First-principles data

When Ti₃S₅Te [No. 157] is calculated with HSE06+D3(BJ) (remark: doubtful: it includes the strain energy of another functional's geometry), the formation energy from the elements is -1.41 eV per atom. When Cs₂AgAuBr₅Cl [No. 42] is calculated with LDA (remark: doubtful: it includes the strain energy of another functional's geometry), the formation energy from the elements is -1.18 eV per atom. When Ca₂PdPtIn [No. 5] is calculated with PET-OMAD-S (machine-learned potential), the formation energy from the elements is -0.78 eV per atom. When Hf₂Cu₃Ga [No. 69] is calculated with PBEsol, the formation energy from the elements is -0.26 eV per atom. We ran HSE06 on TaSe₄ [No. 124] (remark: doubtful: it includes the strain energy of another functional's geometry) and found that its formation energy from the elements is -0.55 eV per atom. We ran r²SCAN+SOC on Ag9Cu [P2/m] (remark: doubtful: it includes the strain energy of another functional's geometry) and found that its formation energy from the elements is 0.04 eV per atom. We ran LDA on IrAl₃ [No. 194] and found that its formation energy from the elements is -0.66 eV per atom. We ran PET-OMat-S (machine-learned potential) on AlSiCN [No. 156] and found that its formation energy from the elements is -0.82 eV per atom.